Simulation summary

[PBEsol] MnTaGe4 (C2/m, No. 12), +1.2% uniaxial strain along [010]: unit-cell edge length a = 8.832 Å, lattice parameter b = 3.357 Å, lattice constant c = 6.446 Å, mass density = 9.812 g/cm^3, mean distance to the closest neighbouring atom = 2.634 Å, minimum first-shell coordination distance d_min of Mn = 2.603 Å
[rev-vdW-DF2] NiMnP2S6 (C2, No. 5): unit-cell edge length a = 5.884 Å, lattice parameter b = 10.20 Å, lattice constant c = 6.613 Å, mass density = 3.220 g/cm^3, mean distance to the closest neighbouring atom = 2.135 Å, β (conventional cell) = 107.0 °